First-principles data

non-crystalline Ni₄₈Al₁₂N₄₀, melt-quenched, spin-polarised run started ferromagnetic by DFT (PBEsol) (remark: some light atoms bonded to each other; partly a metal with trapped N2 molecules; its elements have begun to separate, so it may depend on the cell's size; not fully relaxed; a learned potential made the glass) => density of states at the Fermi level 0.55 states/(eV atom)
zirconium silicide ZrSi₂ in Cmcm, suspended 1.32 nm diameter [100]-oriented nanowire, 30 atoms per unit cell, composition Zr₁₀Si₂₀ by PBEsol on rescaled r2SCAN geometries (remark: partly reconstructed from the ideal cut) => density of states at the Fermi level 0.395 states/(eV atom)
niobium arsenide NbAs in I4₁md, freestanding (112) thin film (t = 0.68 nm), asymmetric slab of 6 atomic layers, ordered F adlayer (3.2 atoms/nm²) on the Nb-terminated top surface by DFT (r2SCAN) (remark: magnetic here, unlike the bulk, perhaps spuriously; functionals differ widely on its moments) => DOS at E_F per conductor atom 0.218 states/(eV atom)
Mo in Im-3m, randomly placed F atoms on Mo sites, 6.0 per 100 lattice sites by LDA on PBEsol geometries (remark: many defects may have changed form on relaxing) => density of states at the Fermi level 0.63 states/(eV atom)
Al₃Sc intermetallic in Pm3̄m, random distribution of Zr on the Sc sublattice, 12.0 defects per 100 lattice sites, i.e. 48% of the Sc sublattice by LDA on PBEsol geometries => density of states at the Fermi level 0.31 states/(eV atom)
platinum silicide Pt₂Si in I4/mmm, freestanding (001) thin film (t = 1.89 nm), atomic layers: 13, termination: Si on both faces by PBEsol on rescaled r2SCAN geometries => density of states at the Fermi level 0.385 states/(eV atom)
Os₂Al₃ intermetallic in I4/mmm, freestanding (101) thin film (t = 0.67 nm), 11-atomic-layer slab with two Al-terminated surfaces, each cleaved 0.59 Å above the underlying Al layer by PBEsol on rescaled r2SCAN geometries => density of states at the Fermi level 0.555 states/(eV atom)
nickel silicide NiSi in Pnma, random distribution of Zn on the Si sublattice, 12.0 defects per 100 lattice sites, i.e. 24% of the Si sublattice by DFT (PBEsol) (remark: a cell changed shape, which a film might not allow) => density of states at the Fermi level 0.28 states/(eV atom)
Re in P6₃/mmc, freestanding (101̄1) thin film (t = 0.63 nm), 6 atomic planes, both surfaces ending in Re 0.35 Å above the adjacent plane as cut by PBEsol + non-self-consistent spin-orbit coupling on rescaled r2SCAN geometries => density of states at the Fermi level 1.19 states/(eV atom)
nickel silicide NiSi₂ in Fm3̄m, random distribution of Co on the Ni sublattice, 2.9 defects per 100 lattice sites, i.e. 9% of the Ni sublattice by r2SCAN on PBEsol geometries => density of states at the Fermi level 0.24 states/(eV atom)
Al₂Sc intermetallic in Fd3̄m, freestanding (100) thin film (t = 1.83 nm), atomic layers: 19, termination: Al on both faces by RPBE on rescaled r2SCAN geometries => density of states at the Fermi level 0.596 states/(eV atom)
AuAl₂ intermetallic in Fm3̄m, suspended 1.17 nm diameter [100]-oriented nanowire, 36 atoms per unit cell, composition Al₂₄Au₁₂ by PBEsol + non-self-consistent spin-orbit coupling on rescaled r2SCAN geometries (remark: partly reconstructed from the ideal cut) => density of states at the Fermi level 0.638 states/(eV atom)
cobalt silicide CoSi in P2₁3, freestanding (100) thin film (t = 1.1 nm), thickness 20 atomic layers, each face terminated by Co and Si and cut 0.87 Å above the subsurface Co/Si layer, ordered N adatoms on the top face only, areal density 5.2 nm⁻² by DFT (r2SCAN) (remark: magnetic here, unlike the bulk, perhaps spuriously; functionals differ widely on its moments; the adsorbed layer is unstable against desorbing as molecules) => DOS at E_F per conductor atom 0.341 states/(eV atom)
Al in Fm3̄m, random distribution of Zn on the Al sublattice, concentration of 5.8 per 100 host sites by DFT (PBEsol) => density of states at the Fermi level 0.40 states/(eV atom)
tungsten carbide WC in P6̄m2, random distribution of F on the C sublattice, 2.9 defects per 100 lattice sites, i.e. 6% of the C sublattice by LDA on PBEsol geometries => density of states at the Fermi level 0.26 states/(eV atom)
Ni₂Al₃ intermetallic in P3̄m1, freestanding (101̄0) thin film (t = 1.8 nm), atomic layers: 16, termination: Al on both faces by PBEsol on rescaled r2SCAN geometries => density of states at the Fermi level 0.265 states/(eV atom)
molybdenum silicide MoSi₂ in I4/mmm, freestanding (110) thin film (t = 1.13 nm), 5 atomic layers thick, top surface covered by an ordered chlorine overlayer at 5.6 atoms nm⁻² by RPBE on rescaled r2SCAN geometries => DOS at E_F per conductor atom 0.428 states/(eV atom)
tantalum nitride TaN in Fm3̄m, suspended 0.42 nm diameter [110]-oriented nanowire, 4 atoms per unit cell, composition Ta₂N₂ by PBEsol on rescaled r2SCAN geometries (remark: another spin state competes) => density of states at the Fermi level 0.613 states/(eV atom)
Cu in Fm3̄m, random distribution of Ag on the Cu sublattice, concentration of 5.8 per 100 host sites by DFT (PBEsol) => density of states at the Fermi level 0.31 states/(eV atom)
OsAl intermetallic in Pm3̄m, suspended 1.17 nm diameter [100]-oriented nanowire, 24 atoms per unit cell, composition Al₁₂Os₁₂ by DFT (r2SCAN) (remark: magnetic here, unlike the bulk, perhaps spuriously; functionals differ widely on its moments) => density of states at the Fermi level 0.676 states/(eV atom)
CoAl intermetallic in Pm3̄m, random vacancies on the Al sublattice, defect concentration 24% on the Al sublattice, 11.8 per 100 sites overall, FM starting configuration by r2SCAN on PBEsol geometries (remark: not fully relaxed; this functional tends to overestimate metals' moments) => density of states at the Fermi level 0.48 states/(eV atom)
Ru in P63/mmc, randomly placed S atoms on Ru sites, 6.2 per 100 lattice sites by LDA on PBEsol geometries => density of states at the Fermi level 0.86 states/(eV atom)
tantalum carbide TaC in Fm3̄m, freestanding (111) thin film (t = 0.39 nm), atomic layers: 3, termination: Ta on both faces by PBEsol + non-self-consistent spin-orbit coupling on rescaled r2SCAN geometries => density of states at the Fermi level 0.803 states/(eV atom)
osmium silicide OsSi in Pm3̄m, freestanding (111) thin film (t = 1.1 nm), atomic layers: 13, termination: Si on both faces by DFT (r2SCAN) => density of states at the Fermi level 0.247 states/(eV atom)